Calculated properties

- the gas-phase reaction Rh(CH2CHCH2)3 → RhH(CH2CHCH2)2 + CH2CCH2: RPBE//PBE0-D3(BJ) (remark: not checked against measurements) reaction enthalpy at 298 K 119.5 kJ/mol
- gas-phase reaction Ni(PF3)4 → Ni(PF3)3 + PF3: optB88-vdW//PBE0-D3(BJ) (remark: the same calculation in ωB97M-V missed its lab check) reaction enthalpy at 298 K 133.2 kJ/mol
- gas-phase reaction CH3CH2CH2CH2CH3 → CH3CH2CH2CH2 + CH3: RPBE//PBE0-D3(BJ) (remark: not checked against measurements) reaction enthalpy at 298 K 332.5 kJ/mol
- gas-phase reaction SiH3(NiPr2) + NH3 → SiH2(NH2)(NiPr2) + H2: CCSD(T)//PBE0-D3(BJ) reaction enthalpy at 298 K -53.4 kJ/mol